{"formula": "hydrophilite (calcium dichloride)", "case": "(001) surface plane, thickness t = 4.1 Å", "xc": "hybrid DFT (HSE06)", "ionization potential (IP) [eV]": 8.94}